Q: What does r²SCAN give for H$_{3}$Na$_{5}$O$_{4}$ in Cm, no. 8?
A: The volume is 12.9 Å3/atom.

Q: What does LDA give for Ta in Cu at 350 °C and +0.6 GPa (remark: positive pressure is hydrostatic tension)?
A: The relaxation volume V$_{rel}$ of the solute atom is 8.17 Å³, the frequency prefactor is 4.21 THz, the overall activation energy for diffusion of solute atoms is 1.96 eV and the log₁₀ solute diffusivity (cm²/s) is -17.97.

Task: estimate the r²SCAN result for Ge$_{2}$Ni$_{2}$Tm in I4/mmm, no. 139.
Answer: formation energy from the elements -0.70 eV per atom

Q: What does r2SCAN+rVV10 give for the (112) surface of Pa3In in I4/mmm?
A: The workfunction is 3.82 eV.

Task: estimate the r2SCAN+rVV10 (on a learned potential's structures, which DFT didn't relax again where its forces were small, with any size correction from that potential's own relaxations) result for Ag$_{3}$ClI$_{2}$ in Cmcm, no. 63 (ion: Ag, by: vacancy, directions: 1).
Answer: activation energy for silver vacancy hopping 0.05 eV

Task: estimate the r²SCAN result for a (10-10) slab of Lu$_{2}$O$_{2}$S (lutetium oxysulphide) in P6$_{3}$/mmc, no. 194 (another cut) (remark: may be polar).
Answer: surface energy σ 2.06 J m⁻²

Q: What does r²SCAN give for the (10-11) surface of Os in P63/mmc?
A: The surface energy σ is 3.74 J m⁻².

Q: What does r2SCAN+rVV10 give for As$_{6}$Cs$_{3}$Ni$_{2}$Ru$_{4}$ in Immm, no. 71?
A: The formation energy from the elements is -0.55 eV per atom.

Q: What does r²SCAN give for Ge$_{2}$Ir$_{2}$Rb in I4/mmm, no. 139?
A: The volume is 22.6 Å3/atom.

Q: What does a learned potential, on a structure that the potential relaxed and DFT didn't give for Sr2NiSn2 in P4/mbm?
A: The V$_{MLIP}$ (MLIP-relaxed geometry, not DFT-relaxed) is 27.18 Å3/atom, the MLFF formation energy E$_{form}$ of the MLFF-optimised structure without DFT re-optimisation is -0.405 eV per atom and the machine-learned force field energy above the hull of competing phases (MLFF-optimised geometry, not optimised by DFT) is 218 meV atom⁻¹.

Task: estimate the rev-vdW-DF2 result for CaI$_{2}$ (calcium diiodide) in P-3m1, no. 164.
Answer: volume 39.9 Å3/atom

Q: What does PBE give for P$_{2}$Ru$_{2}$Tb in I4/mmm, no. 139 (remark: 4f moments left out)?
A: The magnetic moment is 0.00 μB per atom.

Task: estimate the r²SCAN result for LiGa2Te4 in P-3m1.
Answer: crystallographic density D$_{x}$ 5.13 g/cm3, energy above the lowest-energy combination of other phases 102 meV atom⁻¹, energy of cohesion 2.80 eV per atom and N(E$_{F}$) 0.42 per eV per atom

Task: estimate the HSE06 result for Br$_{11}$I$_{3}$Pb$_{6}$ in C2/m, no. 12.
Answer: calculated direct band gap 2.46 eV

Q: What does r2SCAN give for Sn incorporated in Si(001) under Cl exposure with Δμ(Cl) = −0.05 eV?
A: The γ is 0.429 J m⁻², the mean surface stress is 0.336 N/m, the distance to the nearest phase boundary is 0.95 eV and the segregation energy E$_{seg}$ is -0.129 eV.

Task: estimate the HSE06 defect energies in mass action result for 4H-SiC, doped with 10^20.4 cm⁻³ Al, grown at 2200 °C with anion share 1 and 10^−1 bar of hydrogen, annealed at 1200 °C (remark: hydrogen from H2 or its compound with the anion, whichever gives it the lower chemical potential).
Answer: log10 of the hole concentration in cm⁻³ 19.55, common logarithm of the solubility per cubic centimeter 20.30 and thermodynamic supersaturation 0.0991 eV